r²SCAN on PBEsol geometries run on cubic Al (aluminium) (Fm-3m), randomly distributed substitutional W on Al sites, 12.0 defects per 100 lattice sites finished: density of states at the Fermi level = 0.40 states/(eV atom)